* RbZnIn₂P₃ (P4₂/mmc, #131): r2SCAN meta-GGA shear modulus G 19 GPa, elastic modulus (E) 50 GPa